Computed values

We ran PBE+D3(BJ) on Bi2 Se1 Te2 (R3m) ([1-100] axis strained uniaxially by +1.6%) and found that its avg. transverse strain εT is -0.533 %.
We ran GGA-PBEsol on Ca1 Hf1 Nb1 O6 Rb1 (F-43m) and found that its lowest zone-centre optic mode frequency (negative when imaginary) is -166.7 1/cm.
When Cr2 Mo1 Si6 (C222) (-0.5% isotropic strain within the (001) plane) is calculated with PET-OMat-S (machine-learned potential), the volume is 12.4 Å^3/atom.
When C2 V1 W1 (Pmm2) is calculated with PET-MAD-S 1.6 (machine-learned potential), the formation energy per atom is -0.30 eV/atom.
We ran PET-MAD-S 1.6 (machine-learned potential) on wurtzite HgS (P63mc) ([11-20] axis strained uniaxially by -3.6%) and found that its energy relative to the unstrained structure is 4.027 meV per atom and its uniaxial stress (tension positive) is -1.348 GPa.
We ran HSE06 hybrid DFT on As2 In6 N1 P1 Sb2 (Cm) (shear strain of +3.6% between the [100] and [010] directions) and found that its calculated band gap is 0.00 eV.
We ran r2SCAN meta-GGA on Ba1 Ca1 O6 Ti2 (P4/mmm) ([110] axis strained uniaxially by -0.8%) and found that its electron effective mass is 0.62 mₑ.
When Ge3 N8 Si3 (Cc) (-0.5% isotropic strain within the (100) plane) is calculated with GGA-PBEsol, the cell parameter a is 8.054 angstrom, the unit-cell parameter b is 13.76 angstrom, the length of lattice vector c is 5.747 angstrom, the theoretical density is 4.318 g/cm³, the mean NN distance is 1.765 angstrom and the smallest first-neighbour distance of nitrogen is 1.734 angstrom.